Calculated properties

Task: estimate the evGW0@PBEsol result for ordered TlBr0.8I0.2 (C2/m) (-1.5% (001) biaxial strain).
Answer: computed band-gap energy 3.0 eV

Task: estimate the DFT (r2SCAN) result for HfFe2Al (P4/mmm) (P4/mmm order with 33% unlike pairs).
Answer: N(E) within ~0.4 eV of E_F 0.882 states/eV per atom and largest atomic spin magnetic moment 1.557 μB

Task: estimate the r2SCAN+rVV10 result for PbS2Sn (Amm2).
Answer: heat of formation -0.6 eV atom⁻¹

Q: What does mBEEF give for Mo2Au (I4/mmm) (at 10 GPa)?
A: The N(E) within ~0.2 eV of E_F is 0.629 states/eV per atom and the ⟨v_F⟩ is 6.034 10⁵ m/s.

Task: estimate the DFT (LDA) result for Al2InN4Y (P3m1) (+1.5% (0001) biaxial strain).
Answer: computed band-gap energy 1.3 eV

Task: estimate the MACE-MPA-0 (machine-learned potential) result for Ba3HfGeO7 (I4mm).
Answer: frequency of the lowest Γ-point optical mode (negative values denote imaginary frequencies) -179.7 cm-1

Task: estimate the DFT (r2SCAN) result for Cu3NiPt4 (P4/mmm) (uniaxial [100] strain of -1.5%).
Answer: volume per atom 13 A^3/atom

Task: estimate the SOGGA11 result for P2S6V (R3).
Answer: N(E) within ~0.2 eV of E_F 0.628 states/eV per atom, electron spin polarization in an energy window around E_F 100 % and largest atomic spin magnetic moment 1.044 μB

Q: What does r2SCAN+D3(BJ) give for B4CCl6O (R3m)?
A: The computed band-gap energy is 4.5 eV.

Task: estimate the CAM-B3LYP result for AlCu2InO4 (R-3m) (at the lattice parameters of Cu2InGaO4).
Answer: computed E_g (direct) 6.230 eV

Task: estimate the DFT-PBEsol result for HfLiPd2 (Fm-3m).
Answer: N(E) within ~0.2 eV of E_F 0.603 states/eV per atom, ⟨v_F⟩ 5.915 10⁵ m/s, shear modulus (VRH average) 12.01 GPa, modulus of elasticity (Hill average) 34.98 GPa, elastic constant C11 133.3 GPa and elastic constant C12 132.1 GPa

Q: What does DFT-PBEsol give for Al6IrRhW4 (P-3m1)?
A: The N(E) within ~0.4 eV of E_F is 0.417 states/eV per atom.

Task: estimate the PBEsol+D3(BJ) result for Au2In2Sn (P3m1) (remark: doubtful).
Answer: N(E) within ~0.2 eV of E_F 0.450 states/eV per atom

Task: estimate the HSE12s result for CoCrPt2 (P4/mmm) (+3% (001) biaxial strain) (remark: doubtful: it relaxed to a cell whose proportions differ from the given one's by over 8%).
Answer: computed band-gap energy 0.0 eV

Q: What does DFT-PBEsol give for Co6PtRh (P4/mmm)?
A: The a-axis lattice constant is 3.600 Å, the unit cell dimension c is 7.183 Å, the ρ is 11.62 g cm⁻³, the average nearest-neighbor distance is 2.534 Å, the shortest Rh nearest-neighbour distance is 2.530 Å and the d_max from Rh to its first coordination shell is 2.546 Å.

Q: What does SevenNet-0 (machine-learned potential) give for Ni4Pd5 (Immm)?
A: The heat of formation is 0.1 eV atom⁻¹.